Simulation summary

crystal; system; functional; volume [Å³ per atom]
spinel cobalt rhodium oxide; (001) plane strained biaxially by +1%; r²SCAN; 11.1